Computed values

With BEEF-vdW on rescaled rev-vdW-DF2 geometries, we obtain for As in place of one Si atom 1.4 Å below the Si-terminated MnP-type RhSi(011) surface (axes b < a < c) (remark: the same calculation in rev-vdW-DF2 missed its lab check on pure metals) an energy change on replacing one silicon atom with arsenic drawn from gaseous AsH3 less 3/2 H2, the removed atom going to solid silicon of -0.13 eV and a segregation energy relative to the equivalent site 4.2 Å below the surface (negative if this site is favored) of -0.17 eV.

Calculations on the reaction MoCl5 → MoCl4* + Cl* at a full inhibitor layer of butyl(dimethylamino)dimethylsilane (bound by SiMe2(nBu)(NMe2) → SiC8H20N* + ½ H2; 2.0 per nm²), less one molecule per cell, on bare Mo(110) surface (A = 1.54 nm² per cell) with r2SCAN+rVV10 (remark: not checked against measurements; from a constrained structure, not a true saddle) yield a transition-state energy referenced to the reactants at infinite separation of -6.63 eV and an Ea from the adsorbed state of 0.14 eV.